Sc2PtPd (Fm-3m), (110) surface, 13.8 Å film
functional: vdW-DF-cx
DOS within ~0.2 eV of EF: 0.699 states/eV per atom

Y5ScIn2N2 (I4/mmm)
functional: PET-MAD-S 1.6 (machine-learned potential)
isotropic aggregate VS: 3.238 km s⁻¹
elastic-constant Debye temperature TD: 381.8 K

VNi2Al3 (P4/mmm), neutral vacancy on the Al sublattice (14-fold site), relative to the pure elements, supercell of 24 atoms
functional: r2SCAN meta-GGA
defect formation energy: 2.86 eV

RhTeS2 (R-3m), (11-20) facet, 3.5 Å thick film
functional: HSE06 hybrid DFT
calculated E_gap: 0.00 eV

ordered In0.6Al0.4P0.8Sb0.2 (R3m)
functional: DFT (PBEsol)
frequency of the lowest Γ-point optical mode (negative values denote imaginary frequencies): 38.05 1/cm

Ge2O3 (R-3)
functional: DFT (PBEsol)
calculated E_gap: 2.83 eV

Ta5Ru (C2/m), (110) facet, 9.2 Å thick film
functional: SCAN+rVV10
DOS within ~0.2 eV of EF: 0.776 states/eV per atom

Cd2HgO3 (R-3m)
functional: HSE06 hybrid DFT
average volume per atom: 15.2 Å3/atom

YIr3 (C2/m), (100) facet, 4.3 Å thick film
functional: r2SCAN meta-GGA
electron work function: 4.31 eV

LaSc2NO2 (P-3m1), neutral C in an interstitial position, 54-site supercell
functional: r2SCAN meta-GGA
DOS within ~0.4 eV of EF: 0.215 states/eV per atom

Ir3Ni (Pmmm), neutral vacancy on the Ni sublattice, 32-site supercell, μ_Ir at the Ir-rich limit
functional: TM
remark: doubtful: it includes the strain energy of another functional's geometry
defect formation energy: 2.11 eV

K2PbSeTe (P2_1/m), neutral vacancy on the Pb sublattice, 40-site supercell
functional: DFT-LDA
remark: doubtful
cell spin magnetic moment: 0.000 μB

Cr2AlC (R-3m)
functional: DFT-LDA
DOS within ~0.2 eV of EF: 0.861 states/eV per atom
⟨vF⟩: 2.214 10⁵ m/s
spin polarization near the Fermi level: -30.83 %
largest single-site spin moment (m_max): 0.622 μB

Mg3Zn3S5Se (Cm), (010) facet, 11.8 Å thick film
functional: HSE06 hybrid DFT
E_vac − E_VBM: 6.75 eV

1T-TiSe2 (P-3m1), Sn substitutional on Se, substituted fraction x = 1/18
functional: r2SCAN+rVV10
cell length a: 3.537 angstrom
unit-cell edge length c: 6.062 angstrom
average nearest-neighbor distance at the 3-coordinate dopant site: 3.085 angstrom
relative change in volume per atom: -1.075 %

Y2Pd6P3 (P31m), neutral P on the Pd site (10-fold site), relative to the pure elements, supercell of 33 atoms
functional: DFT-LDA
remark: doubtful: it includes the strain energy of another functional's geometry
defect formation energy: 0.44 eV